At the r²SCAN level, InGe2SbTe5 in P3m1 shows a mean screening shift of Ge 3d5/2 of -0.08 eV.